First-principles data

With HSE06, we obtain for a slab model of the (001) surface of cesium mercury gallium selenide CsHg2GaSe4 (thickness ≈ 9 Å, indices referred to the ordered cell) an ionisation energy of 6.18 eV.
Calculations on the (010) surface of α-OsP4 (P21/c) (9.3 Å film) with PBEsol yield an ionisation energy of 5.40 eV.
With PBEsol, we obtain for the Zn2CdSeTe2(100) surface (I-4m2, tetragonal) (d_slab = 6.4 Å) an ionisation energy of 5.17 eV.
Calculations on the (110) surface of titanium vanadium oxide TiVO4 (Pmc21, orthorhombic) (d_slab = 10.4 Å) with r2SCAN yield an ionisation energy of 5.68 eV.
Calculations on the SrLi2GeS4(100) surface (I-42m, tetragonal) (d_slab = 9.8 Å) with SOGGA yield an ionisation energy of 6.37 eV.
Calculations on the chalcopyrite GaAgS2(110) surface (d_slab = 4.0 Å) with PBEsol yield an ionisation energy of 6.29 eV.
Calculations on a sheet of Sn2HfF8 with HISS yield an ionisation energy of 7.58 eV.
With TASK, we obtain for the (10-10) surface of HgPo (P3121) (13.3 Å film) an ionisation energy of 4.46 eV.
With r2SCAN, we obtain for a (100) film of Rb2NiSb2 (about 7 Å thick (on the ordered crystal's own axes)) an ionisation energy of 2.34 eV.
Calculations on the Ag2KPSe4(100) surface (I-42m, tetragonal) (d_slab = 13.7 Å) with PBEsol yield an ionisation energy of 4.52 eV.
Calculations on a two-dimensional (2D) nanosheet of AlGaSeS (P-3m1, trigonal) (1L) with HSE06+D3 (remark: doubtful) yield an ionisation energy of 6.21 eV.
Calculations on the (010) surface of CuInS2 (Pna21) (3.9 Å film) with LDA yield an ionisation energy of 5.45 eV. Experiment gives CuInS2 (I-42d) an ionisation energy of 5.05 eV.
Calculations on the (110) surface of copper hafnium sulfide Cu2HfS3 (C2/m, monoclinic) (d_slab = 3.6 Å) with HSE06 yield an ionisation energy of 6.22 eV.
With PBEsol, we obtain for the (010) surface of MgZnS2 (Pnma) (3.7 Å film) (remark: doubtful: the cells may differ in a second way, such as a distortion that only some of them made, so their differences needn't come from the stated change) an ionisation energy of 6.47 eV.
Calculations on the NaAsS2(001) surface (C2/c, monoclinic) (d_slab = 13.7 Å) with r2SCAN yield an ionisation energy of 5.22 eV.
With LDA, we obtain for the (11-20) surface of calcium magnesium oxide Ca2MgO3 (P-3m1, trigonal) (d_slab = 6.5 Å) an ionisation energy of 3.91 eV.
With LDA, we obtain for the (001) surface of sodium indium iodide NaIn2I3 (Immm, orthorhombic) (d_slab = 14.3 Å) an ionisation energy of 4.90 eV.
Calculations on the Al2Ga3P2Sb3(010) surface (Cm, monoclinic) (d_slab = 8.3 Å) with PBEsol yield an ionisation energy of 4.94 eV.
With r2SCAN, we obtain for the TaGdNaKO5(100) surface (P4/nmm, tetragonal) (d_slab = 8.5 Å) an ionisation energy of 4.12 eV.
With TASK, we obtain for the Cd2Mg2S3Se(010) surface (Cm, monoclinic) (d_slab = 4.1 Å) an ionisation energy of 6.57 eV.
With PBEsol, we obtain for the (010) surface of indium aluminum selenide InAlSe2 (P-1, triclinic) (d_slab = 15.1 Å) an ionisation energy of 5.08 eV.
Calculations on the neutral Mg_Si defect in a sheet of SnMgSi2O6 (supercell size: 30 atoms) with r2SCAN (remark: doubtful) yield an ionisation energy of 4.34 eV.
Calculations on the Hg2Cd3STe4(11-20) surface (R3m, rhombohedral) (d_slab = 6.8 Å) with EV93 yield an ionisation energy of 4.90 eV.
With mTASK, we obtain for the Al2PAs(100) surface (Pca21, orthorhombic) (d_slab = 13.6 Å) an ionisation energy of 5.79 eV.
Calculations on the Ga2AsSb(100) surface (Pmn21, orthorhombic) (d_slab = 10.4 Å) with HISS yield an ionisation energy of 5.33 eV.
Calculations on the (100) surface of calcium chromium nitride Ca2CrN3 (P-1, triclinic) (d_slab = 4.7 Å) with HISS yield an ionisation energy of 3.57 eV.
Calculations on the neutral Ga_Al defect in a sheet of gallium aluminum sulfide GaAlS3 (supercell size: 20 atoms) with r2SCAN yield an ionisation energy of 7.03 eV.
Calculations on a two-dimensional (2D) nanosheet of zinc molybdenum oxide ZnMoO4 (C2/c, monoclinic) (layer count 2) with r2SCAN+rVV10 yield an ionisation energy of 8.00 eV.
Calculations on the TaLa2N3O(100) surface (Immm, orthorhombic) (d_slab = 4.0 Å) with r2SCAN yield an ionisation energy of 3.00 eV.
With r2SCAN, we obtain for the Ba2H3I(11-20) surface (P-3m1, trigonal) (d_slab = 11.1 Å) an ionisation energy of 3.85 eV.
Calculations on the (10-10) surface of ScAl5N6 (P31m) (9.6 Å film) with PBEsol yield an ionisation energy of 5.98 eV.
With r2SCAN, we obtain for the LaSeF(11-20) surface (P63/mmc, hexagonal) (d_slab = 6.3 Å) an ionisation energy of 4.82 eV.